Calculated properties

| formula | symmetry | system | functional | remark | result |
|---|---|---|---|---|---|
| uncharged aqueous species [Sb(OH)5(H2O)] | - | octahedral coordination, spin singlet | ωB97M-V/SMD//B3LYP-D4 with no outer waters | - | IAO-derived charge on the antimony atom 2.41 e; net IAO charge on the coordinated water molecule 0.19 e; average intrinsic atomic orbital (IAO) charge per OH ligand -0.52 e; partial charge on the most positive H atom from intrinsic atomic orbital analysis 0.445 e |
| hydroxylated (-111) surface of monoclinic HfO2 with 2.3 terminal OH/nm² and 2.3 bridging OH/nm² | - | band of the bend of OH bonded to two Hf (the lower in wavenumber of 2 such; 2 modes per cell) at the reacting site before the step O-H* + HfCl4 → O-HfCl3* + HCl, 1.3 nm² supercell | rev-vdW-DF2 | not checked against measurements | integrated IR absorption intensity per cell, polarised along the surface normal 49 km/mol |
| Ba-substituted polar orthorhombic HfO2 with Ba on 3.12% of cation sites and 1.56% of the O sites vacant to compensate it | - | Hf31BaO63 SQS (one configuration), (111) film strained biaxially by -2%, collective polarization reversal, o-t-o path | r2SCAN | not checked against measurements; the tetragonal structure is no minimum here, so the path may pass by others | polarization switching barrier 78.1 meV per formula unit; relative energy of the reversed state (initial state = 0, dopants not redistributed) 69.9 meV per formula unit; ½ΔP on switching, c-axis component 50.5 μC/cm² |
| HfZrO4 | No. 7 | interstitial argon diffusion, an ordered alloy, path: the lowest for long-range travel along one line, charge 0 | r2SCAN | depends on the cell's size; a rival form or path lies close; not checked against measurements | migration barrier at a hydrostatic volumetric strain of -1.5% 1.546 eV; migration barrier at a hydrostatic volumetric strain of +1.5% 1.555 eV; migration energy at -2% biaxial strain in the (001) plane 1.274 eV; diffusion barrier under uniaxial [100] loading, strain -1% 1.500 eV; diffusion barrier under uniaxial [100] loading, strain +1% 1.632 eV |
| wurtzite GaN alloyed with Sr and Ti at 8.33% and 8.33% of the cation sites, respectively | - | 0 GPa, Ga40Sr4Ti4N48 quasirandom supercell, single configuration, one polar domain | r2SCAN+rVV10 | not checked against measurements | C11 292 GPa; C12 131 GPa; C13 106 GPa; C33 309 GPa; C44 78 GPa |
| Mo self-diffusion along the Σ3 (110) twist grain boundary in bcc Mo | - | - | RPBE | the same calculation in r2SCAN missed its lab check | Q ∥ [1-12] (incl. any defect formation) 3.45 eV; Q ∥ [1-1-1] (incl. any defect formation) 3.31 eV; activation energy in the easiest direction minus the bulk value -0.64 eV |
| cyclo[CCHCHCHCH](ads) → CHCHCHCHC(ads) on Ir(111) | - | - | optB88-vdW//rev-vdW-DF2 | the same calculation in rev-vdW-DF2 missed its lab check | activation energy from the adsorbed reactant 0.92 eV |
| perovskite-phase CaTiO3 with 2 lanthanum substituted for calcium and 1 calcium vacancy for every 8 formula units | - | energetically preferred among the configurations studied, mechanically free, space group No. 25 (Pmm2) | HSE06 on r2SCAN+rVV10 geometries | not checked against measurements | calculated E_gap 4.06 eV |